First-principles data

Within HISS, Cu2O3 (space group Fdd2) is found to have a theoretical electronic band gap of 2.34 eV.
Within HSE06, the (110) surface of TiNi2Cu (space group P4/mmm) (6.4 Å film) is found to have a density of states within about 0.2 eV of the Fermi energy of 0.363 states/eV per atom.
Within r2SCAN0, Be8PO7 (space group Cc) (intermediate defect pair) (remark: doubtful: it includes the strain energy of another functional's geometry) is found to have a binding energy E_b of the defect pair (negative for attraction) of -1.437 eV.
Se substituting for S in Ag2CuSbS4 (space group I-42m) (1 in 16) was studied in LDA (remark: doubtful: it includes the strain energy of another functional's geometry), where its energy of substitution equals 0.32 eV.
The (100) face of Pt2SmGe2 (space group P4/nmm) (4.3 Å thin film) was studied in PBEsol+SOC, where its surface energy γ equals 1.14 J/m2.
Within optB88-vdW, the (111) face of platinum digermanide (PtGe2) (space group Fm-3m) (10.4 Å thin film) is found to have a density of states within about 0.2 eV of the Fermi energy of 0.448 states/eV per atom.
KTe3O6F (space group R-3) was studied in HSE06, where its theoretical width of the largest electronic gap close to E_F equals 4.535 eV and its theoretical HOMO-LUMO gap equals 4.535 eV.
Within LDA, HfZrTiSe6 (space group Cm) is found to have a density of states within about 0.4 eV of the Fermi energy of 0.243 states/eV per atom.
Within HSE06, the (11-20) face of TlAsTe2 (space group R3m) (6.2 Å thin film) is found to have a surface energy γ of 0.18 J/m2.
Within r2SCAN, a thin (001)-oriented layer of Zn3Fe4 (film thickness ~10 Å, {100}-oriented with respect to the parent cubic axes, In in place of the outermost Zn) is found to have a vacuum work function of 4.13 eV.
Within HSE06, BiScCa2O6 (space group P21/c) is found to have a theoretical electronic band gap of 3.92 eV.
The (10-10) face of lead monoselenide (PbSe) (space group P63/mmc) (10.9 Å thin film) was studied in r2SCAN+rVV10, where its surface energy γ equals 0.46 J/m2.
Within r2SCAN, the (001) face of ZnNi4O5 (space group Immm) (14.6 Å thin film) (remark: not the ground state) is found to have a largest local spin magnetic moment μ_spin of 1.695 μ_B.
Within WC, Cr substituting for V (8-fold site) in V5BGe3 (space group P63/mcm) (1 in 20) is found to have a density of states within about 0.4 eV of the Fermi energy of 0.779 states/eV per atom.
Platinum at the silicon position in SiC2N4 (space group Pn-3m) (1 of 8 replaced) was studied in r2SCAN+D3(BJ)-ATM, where its energy of substitution equals 9.54 eV.
Within LDA, Te substituting for Se (next to 3 Cu and 1 Ti) in TiCu6GeSe8 (space group I-4m2) (1 in 16) is found to have a density of states within about 0.4 eV of the Fermi energy of 0.529 states/eV per atom.